HfZr2Zn3 [I4/mmm], I4/mmm order with 67% unlike pairs | PET-OMAD-S (machine-learned potential) | formation energy -0.28 eV per atom